Calculated properties

Ag2InSe2S (#9), Cd substitutional on In, 1 in every 6 substituted by r²SCAN -> substitution energy E_sub 1.0 eV
K3NaH4 (#221) by GW (G0W0@PBE) -> theoretical Eg 4.6 eV
Ru4NiPt3Al8 (#139) by r2SCAN-L (remark: doubtful: it includes the strain energy of another functional's geometry) -> alloy formation enthalpy from the P4/mmm parent compounds RuPtAl2 and RuNiAl2 0.253 meV per atom
Hf3Zr4TiN8 (#156), C substitutional on N (site 2 of 8), 12.5% C-doped by OFR2 -> density of states within about 0.4 eV of the Fermi energy 0.262 states/eV per atom
theta-Al2O3 (C2/m), Er substituting for Al (4-fold site), 1 in 24 by LC-ωPBE (remark: doubtful) -> theoretical largest Eg near the Fermi energy 11.20 eV [measured: undoped Al2O3 (θ, C2/m): band gap 7.4 eV]
rutile SnO2 (P42/mnm), Rh substituting for Sn, 1 in 16 by PBEsol -> substitution energy E_sub 3.3 eV
Ga5AlP4As2(010) surface (#8), 5.8-Å-thick slab by r²SCAN -> surface formation energy 0.9 J m-2
Cr5B2Ge (#140), neutral Ge antisite on the B site, pure-element reservoirs, 32-atom supercell by mBEEF (remark: doubtful: it includes the strain energy of another functional's geometry) -> formation enthalpy 2.2 eV
Zr3Ti2Ag (P4/mmm), (110) surface, 8.7 Å film by r2SCAN+SOC -> density of states within about 0.2 eV of the Fermi energy 1.272 states/eV per atom
BeCd4Te5 (#8), S substitutional on Te (next to 1 Be), 1 in every 15 substituted by r²SCAN -> a-axis lattice constant 7.750 Å, unit-cell parameter b 22.40 Å, unit-cell edge length c 4.450 Å, mean dopant–nearest-neighbour distance 2.093 Å, volume change per atom -2.251 %
WSi4C5 (R3m) by optPBE-vdW (remark: doubtful: the cell's symmetry or starting geometry may have kept it from a lower structure) -> density of states within about 0.4 eV of the Fermi energy 0.255 states/eV per atom
LaIr4B4(001) surface (#86), 7.9-Å-thick slab by r2SCAN+SOC -> work function 4.3 eV
CaZn2Sn2 (#129), neutral Zn vacancy defect (5-fold site), 30-atom simulation cell by vdW-DF2 -> density of states within about 0.4 eV of the Fermi energy 0.295 states/eV per atom
Sr4S3(10-11) surface (#166), 7.3-Å-thick slab by HSE06 (remark: doubtful) -> density of states within about 0.2 eV of the Fermi energy 0.404 states/eV per atom
K5PtAuO2 (#123) by PBEsol -> bulk modulus K 24 GPa
Ta2WMoN4 (P2/m), neutral Mo vacancy, 32-atom cell, from the pure elements by r²SCAN -> formation enthalpy 0.3 eV
Pt3S4Te2 (#12), Bi substitutional on Te, 1 in every 6 substituted by HSE06+D3(BJ) -> theoretical E_LUMO − E_HOMO 0.000 eV
CaLa2Te3(10-10) surface (#164), 3.9-Å-thick slab by v2-sregTM -> density of states within about 0.2 eV of the Fermi energy 1.182 states/eV per atom
Ca2PtPd (#225), Li substitutional on Pd, 1 in every 8 substituted by HSE06 -> density of states within about 0.4 eV of the Fermi energy 0.237 states/eV per atom
SrCa2Zn2Si2(11-20) surface (#166), 10.4-Å-thick slab by HSE06 (remark: doubtful: it includes the strain energy of another functional's geometry) -> surface formation energy 0.9 J m-2
W2Al5 (#127), neutral Al vacancy defect (site 2 of 2), 42-atom supercell, W-rich conditions by PET-OMat-S (machine-learned potential) (remark: doubtful: a label or description may not fit the structure that was computed) -> formation enthalpy 1.3 eV
γ-GaSe (#160), vanadium substitutional on Se (site 2 of 2), 1 in every 14 substituted by B1WC -> net spin magnetic moment per cell 5 Bohr magnetons, largest on-site spin moment 3.123 Bohr magnetons
Mn2V2Cr3Ru (#47) by PBEsol+SOC (remark: doubtful) -> magnetic moment per atom 0.2 μB/atom
H4Mn2P2SO9 (#1), far configuration by r²SCAN (remark: not the ground state; doubtful: it includes the strain energy of another functional's geometry) -> pair association energy (negative favors association) 0.303 eV